Calculated properties

Within RPBE, interstitial H at the metastable form of the coincidence interface of IrAl(110) with O-terminated α-quartz SiO2(0001) (1 solute per 1.27 nm², 10:6 surface unit cell match, twist angle 0°, SiO<sub>2</sub> strain 1.4% and -0.6%) (remark: not checked against measurements; an idealized interface, with no sites tried inside the SiO2; the partner has distorted; the clean interface may be only metastable) is found to have a ground-state-site segregation energy from an interstitial site in bulk IrAl (negative if energetically favourable) of -2.35 eV.